Simulation summary

compound & symmetry & system & theory & remark & result & expt. \\
\hline
Sc$_2$In$_4$AlGaN$_8$ & Amm2 & - & DFT-PBE & doubtful: the cells may differ in a second way, such as a distortion that only some of them made, so their differences needn't come from the stated change & atomic volume 11.9 Å³ per atom & - \\
fcc Co (111) surface & - & film 8.0 angstroms in thickness & PW91 & doubtful: it includes the strain energy of another functional's geometry & surface energy γ 2.03 J/m2 & Co (Fm-3m): mean surface energy = 1.95 J/m² (solid-vapour, near melting point) \\
Zr$_4$PtZn (100) surface & C2/m & film 16.1 angstroms in thickness & DFT (LDA) & doubtful: the cell's symmetry or starting geometry may have kept it from a lower structure & vacuum work function 4.28 eV & - \\
bcc Mo (110) surface & - & film 20.1 angstroms in thickness & optB86b-vdW & doubtful: it includes the strain energy of another functional's geometry & surface energy γ 3.24 J/m2 & Mo (Im-3m): mean surface energy = 1.96 J/m² (at melting point) \\
Hf$_5$ZrN$_6$ & P-6m2 & - & DFT (LDA) & - & formation energy from the elements -2.16 eV/atom & - \\
Na$_2$PdC$_2$ & P-3m1 & Ir substitutional on Pd, sublattice concentration 1/6 & DFT-PBEsol & doubtful & total spin moment m$_s$ of the cell 1 Bohr magnetons; maximum site-projected spin moment 0.328 Bohr magnetons & - \\
YAl$_2$ & Fd-3m & Ge substitutional on Al, sublattice concentration 1/16 & DFT-r2SCAN & - & a-axis length 7.837 Å; mean distance between the dopant and its 6 nearest neighbours 2.813 Å; volumetric strain based on volume per atom -0.494 % & - \\
HfSTe & P3m1 & two-dimensional crystal, layer count 1 & PBE+D3(BJ) & - & vacuum work function 4.60 eV & - \\
(11-20)-oriented ClCs$_2$PTi surface & P-6m2, No. 187 & 6.4 Å slab & DFT-HSE06 & doubtful: this k-mesh is coarse for a metal & E$_{vac}$ − E$_{CBM}$ 2.04 eV & - \\
M-YNbO$_4$ & - & - & HSE06@PBE & - & calculated largest energy gap near the Fermi level 5.569 eV; calculated E$_{gap}$ (HOMO-LUMO) 5.569 eV & optical gap = 4.3 eV (luminescence excitation spectrum) \\
Zn$_4$Hg$_5$S$_3$Te$_6$ & P1 & - & DFT-PBE & - & E$_{mix}$ (ref. Hg$_3$STe$_2$ and Zn$_3$STe$_2$, both P3m1) 10.76 meV atom⁻¹ & - \\
Pt3SSe5 & P3m1 & neutral Se vacancy (site 1 of 5), 36-atom cell & PBE+D3(BJ) & - & DOS within ~0.4 eV of E$_F$ 0.275 states/eV per atom & - \\